formula  symmetry  functional  result
Al2In2AsP3  P3m1  LAK  formation energy from the elements -0.5 eV/atom
Pt2Rh  Immm  r2SCAN+rVV10  DOS near E_F (about ±0.2 eV) 1.796 states/eV per atom; average Fermi velocity 3.750 10⁵ m/s